Crystal, Space group, Case, Method, Remark, Result
Mo2 S3 Te1, P3m1, -, r2SCAN, -, fixed-lattice dE_VBM/dT at room temperature 0.01 meV/K; ZPR_v at fixed lattice constants 8 meV; electron–phonon renormalisation of the valence band maximum at room temperature with fixed lattice parameters 10 meV
Al2 Co1 O4, Fd-3m, at 300 kelvin, r2SCAN+U, -, median MFP of heat-carrying phonons 88 nm; κ-weighted median phonon speed 4.4 km/s; median τ of heat-carrying phonons 17 ps
C6H6CuN5, Pmmn, conduction-band electrons, HSE06 + spin-orbit coupling, -, maximum power factor per unit relaxation time (PF/τ) at room temperature 9.2 ×10¹⁰ W/(m K² s); maximum power factor per unit relaxation time (PF/τ) at 600 K 21 ×10¹⁰ W/(m K² s); maximum power factor per unit relaxation time (PF/τ) at 900 K 29 ×10¹⁰ W/(m K² s)
Ba2 Mg1 N4 Re1, P21/m, at 600 kelvin, r2SCAN, "metallic, and in good metals electrons carry most of the heat; the lattice part leaves out scattering by electrons, so may be too high", κ_lat 2.3 W/(m K); phonon thermal conductivity of the isotopically pure crystal 2.3 W/(m K); lattice thermal conductivity of a polycrystal with 100 nm grains 1.7 W/(m K); lattice thermal diffusivity α_L 1.0 mm²/s; C_V 2.28 MJ/(m³ K); specific-heat-weighted anharmonic phonon linewidth in percent of frequency 4.2
Sr2Cu(AsO4)2, C2/m, at 300 K, r2SCAN, -, third-order anharmonic force in classically sampled thermal configurations as a percent of the harmonic force 16; four-phonon percentage of the total scattering rate of heat-carrying phonons 19; percentage contribution of tunneling to thermal conductivity 18
Gd1 Lu3 S6, P21/m, at 300 kelvin, r2SCAN, -, frequency at 50% cumulative lattice thermal conductivity 44 1/cm; frequency at 90% cumulative lattice thermal conductivity 98 1/cm
Ni1 Pt2 Y3 Zn3, P-62m, -, PBEsol + spin-orbit coupling, -, resistivity ρ_a at room temperature 78 μΩ-cm; ρ (I ∥ c) at room temperature 32 μΩ-cm
In1 Te1, R-3m, conduction-band electrons, HSE06 + spin-orbit coupling, -, Seebeck coefficient α for a doping density of 1e+18/cm³ at 600 K -523 μV/K; Seebeck coefficient α for a doping density of 1e+19/cm³ at 600 K -326 μV/K; Seebeck coefficient α for a doping density of 1e+20/cm³ at 600 K -146 μV/K; Seebeck coefficient α for a doping density of 1e+21/cm³ at 600 K -41 μV/K
weberite-type Ca2Sb2O7, -, -, r2SCAN, -, square root of the a-axis mean-square displacement of O at 298 K 0.077 Å; u_rms(O) along b at 298 K 0.091 Å; rms displacement of O along c at 298 K 0.081 Å
Mo1 Nb1 O6 Sn1, P42nm, at 600 kelvin, r2SCAN+U, -, κ_lat 9.1 W/(m K); phonon thermal conductivity of the isotopically pure crystal 9.2 W/(m K); lattice thermal conductivity of a polycrystal with 100 nm grains 6.4 W/(m K); lattice thermal diffusivity α_L 2.9 mm²/s; C_V 3.17 MJ/(m³ K); specific-heat-weighted anharmonic phonon linewidth in percent of frequency 2.9
Hf3 O8 Si1, P-43m, at 600 kelvin, r2SCAN, -, κ_lat 3.4 W/(m K); phonon thermal conductivity of the isotopically pure crystal 3.4 W/(m K); lattice thermal conductivity of a polycrystal with 100 nm grains 2.9 W/(m K); lattice thermal diffusivity α_L 0.95 mm²/s; C_V 3.59 MJ/(m³ K); specific-heat-weighted anharmonic phonon linewidth in percent of frequency 4.0
La2 Mg1 Ni1 O6, C2/m, -, r2SCAN+U, -, ε_s 23
P1 Ru1 Sc1, P-62m, conduction-band electrons, r2SCAN + spin-orbit coupling, "The undoped crystal's own electrons and holes change the coefficient by 10 μV/K or more up to 10²¹ per cm³ at 300 K, up to 10²¹ at 600 K and up to 10²¹ at 900 K, and the second set's often at heavier doping and lower temperature too. Those values, of which some even have their sign reversed, hang on the overlap, and on giving electrons and holes the same relaxation time. r2SCAN can close a real gap. HSE06 gives these bands no gap", Seebeck coefficient α for a doping density of 1e+18/cm³ at room temperature -1 μV/K; Seebeck coefficient α for a doping density of 1e+19/cm³ at room temperature -1 μV/K; Seebeck coefficient α for a doping density of 1e+20/cm³ at room temperature -1 μV/K; Seebeck coefficient α for a doping density of 1e+21/cm³ at room temperature 0 μV/K
Ca1 Mg6 Ni1 O8, P4/mmm, at 300 kelvin, r2SCAN+U, -, a-axis κ_ph within one 100 nm crystallite 9.1 W/(m K); b-axis lattice thermal conductivity of a single 100 nm grain 9.1 W/(m K); c-axis κ_ph within one 100 nm crystallite 6.8 W/(m K)
Ag1 La1 Pd1, Pnma, -, r2SCAN, -, a-axis plasma energy 3.4 eV; plasma frequency along the b axis 3.8 eV; plasma frequency ω_p along c 3.0 eV
Cu2 Se4 Si1 Zn1, I-4, -, r2SCAN, -, vibrational frequency with the highest IR intensity 383 1/cm; I_IR of the strongest band 698 km/mol; total infrared intensity 1509 km/mol; highest infrared-active longitudinal optical mode frequency 405 1/cm
Sn2IF3, C2221, -, HSE06, -, ε_∞ 4.32; index of refraction 2.08; birefringence 0.192; below-bandgap Fresnel reflectance 0.123; electronic contribution to the polarizability 17.6 Å³ per formula unit
Ag1 Cu1 S1, Cmcm, -, r2SCAN + spin-orbit coupling, "The undoped crystal's own electrons and holes change the coefficient by 10 μV/K or more up to 10¹⁹ per cm³ at 600 K and up to 10²⁰ at 900 K, and the second set's often at heavier doping and lower temperature too. Those values, of which some even have their sign reversed, hang on the gap, and on giving electrons and holes the same relaxation time. r2SCAN usually makes a gap too narrow. HSE06 gives these bands a gap of 1.03 eV", intrinsic σ/τ along c at room temperature 0.00057 ×10¹⁸ per Ω m s; intrinsic σ/τ along c at 600 K 0.095 ×10¹⁸ per Ω m s; intrinsic σ/τ along c at 900 K 0.70 ×10¹⁸ per Ω m s
ZnSnAsP, I212121, holes, HSE06 + spin-orbit coupling, -, maximum power factor per unit relaxation time (PF/τ) at room temperature 9.7 ×10¹⁰ W/(m K² s); maximum power factor per unit relaxation time (PF/τ) at 600 K 34 ×10¹⁰ W/(m K² s); maximum power factor per unit relaxation time (PF/τ) at 900 K 65 ×10¹⁰ W/(m K² s)
FeAsO4, P-1, -, r2SCAN+U, -, averaged Fe self-IFC 301 N/m; averaged As self-IFC 759 N/m; averaged O self-IFC 276 N/m
O4 Pt1 S1, P42/m, conduction-band electrons, HSE06 + spin-orbit coupling, "The electrons are so heavy that they may hop rather than move in bands, which the calculation assumes", maximum power factor per unit relaxation time (PF/τ) at room temperature 11 ×10¹⁰ W/(m K² s); maximum power factor per unit relaxation time (PF/τ) at 600 K 15 ×10¹⁰ W/(m K² s); maximum power factor per unit relaxation time (PF/τ) at 900 K 14 ×10¹⁰ W/(m K² s)
TlV3O8, P21/m, -, r2SCAN, without LO-TO splitting, top zone-centre optical mode 1035 1/cm
Mg1 O6 Sn1 Y2, R3, -, r2SCAN, -, highest infrared-active longitudinal optical mode frequency 669 1/cm
Hg4 Mg1 S5, I-4m2, -, r2SCAN + spin-orbit coupling, "The undoped crystal's own electrons and holes change the coefficient by 10 μV/K or more up to 10¹⁹ per cm³ at 600 K and up to 10¹⁹ at 900 K, and the second set's often at heavier doping and lower temperature too. Those values, of which some even have their sign reversed, hang on the gap, and on giving electrons and holes the same relaxation time. r2SCAN usually makes a gap too narrow. HSE06 gives these bands a gap of 0.94 eV", relaxation-time-normalized electrical conductivity of the undoped crystal parallel to the a axis at room temperature 0.0015 ×10¹⁸ per Ω m s; relaxation-time-normalized electrical conductivity of the undoped crystal parallel to the a axis at 600 K 0.14 ×10¹⁸ per Ω m s; relaxation-time-normalized electrical conductivity of the undoped crystal parallel to the a axis at 900 K 0.73 ×10¹⁸ per Ω m s; intrinsic σ/τ along c at room temperature 0.0010 ×10¹⁸ per Ω m s; intrinsic σ/τ along c at 600 K 0.097 ×10¹⁸ per Ω m s; intrinsic σ/τ along c at 900 K 0.51 ×10¹⁸ per Ω m s